First-principles data

formula & space group & case & theory & remark & defect concentration for a 10% reduction in lattice thermal conductivity at room temperature [cm^-3] & defect concentration for a 50% reduction in lattice thermal conductivity at room temperature [cm^-3] \\
\hline
4H-SiC & P63mc & Mg on Si's site, 4H polytype, quasi-cubic (k) Si site, charge -2, no free-carrier scattering, averaged over directions & PBEsol (partly with r2SCAN force constants) + T-matrix and Boltzmann transport & the same calculation in r2SCAN missed its lab check on dopants that give free carriers; the defect's scattering is probably a little low & 1.6e+19 & 3.2e+20 \\